formula & symmetry & system & theory & remark & lattice thermal conductivity in its worst direction at 300 K by the Boltzmann equation in r2SCAN+U [W/(m K)] & ratio of the best direction's lattice thermal conductivity to the worst's at 300 K by the Boltzmann equation in r2SCAN+U \\
\hline
Mg$_{3}$VO$_{4}$ & Pm$\bar{3}$m & temperature: 300 & Boltzmann equation in r2SCAN+U & without scattering by spins & 44.57 & 1.00 \\